r²SCAN run on Cs2KRhF6 in Fm-3m finished: formation energy = -2.66 eV/atom
r²SCAN+U+rVV10 run on Mn₄(C₂O₄)(PO₄)₂·2H₂O in No. 14 finished: electrons per atom (filled shells, P 3p) = 1.0, band centre from the valence band top (filled shells, P 3p) = -6.37 eV, electrons per atom (filled shells, O 2p) = 5.0, band centre from the valence band top (filled shells, O 2p) = -4.55 eV
r²SCAN run on Ba₃SrSb₂O₉ in No. 164 finished: gap slope with pressure = 66.4 meV/GPa, computed gap slope with log volume = -7.57 eV, computed least direct gap slope with log volume = -7.23 eV, hydrostatic bulk modulus = 114 GPa
r²SCAN run on VNi₄P₂ (vanadium nickel phosphide) in No. 136 finished: volume = 11.5 Å³/atom
r²SCAN+rVV10 run on KNa₂AcBr₆ (potassium sodium actinium bromide) in No. 146 finished: energy above hull = 70 meV/atom, cohesive energy = 3.60 eV/atom, density = 3.84 g/cm³, formation energy with spin-orbit coupling = -2.007 eV/atom
r²SCAN+rVV10 run on RbK₂TlBr₄ (rubidium potassium thallium bromide) in No. 10 finished: elastic constant (C11) = 28.5 GPa, elastic constant (C12) = 9.9 GPa, elastic constant (C13) = 15.8 GPa, elastic constant (C22) = 28.5 GPa, elastic constant (C23) = 15.7 GPa, elastic constant (C33) = 24.1 GPa
r²SCAN run on MgRuIrSi in F-43m finished: mean Bader basin volume (Mg) = 4.4 Å³, mean Bader basin volume (Ru) = 17.2 Å³, mean Bader basin volume (Ir) = 20.6 Å³, mean Bader basin volume (Si) = 10.6 Å³
r²SCAN run on La₃Ir₂Pd₂Si₄ (lanthanum iridium palladium silicide) in No. 71 finished: elastic constant (C11) = 176 GPa, elastic constant (C12) = 110 GPa, elastic constant (C13) = 80.9 GPa, elastic constant (C22) = 201 GPa, elastic constant (C23) = 100 GPa, elastic constant (C33) = 203 GPa
r²SCAN run on La2IrO6 in P21/c, 193Ir Mössbauer spectrum finished: isomer shift against Ir metal (Ir) = 0.99 mm/s
r²SCAN run on ScNb2Zn6 in P6/mmm finished: formation energy = -0.18 eV/atom
r²SCAN shifted to the HSE06 gap run on Ba₂(O₂)F₂ in No. 12 finished: onset of direct absorption at 1 per μm = 4.99 eV, computed onset above band gap = 0.10 eV, onset of direct absorption at 10 per μm = 6.51 eV, direct absorption at 589 nm = 0.00 per μm, efficiency of an ideal solar cell 0.5 μm thick by direct absorption = 0.0 %
r²SCAN run on Pb₂In(PO₄)(P₂O₇) in No. 14 finished: distance to the next valence band = 0.00 eV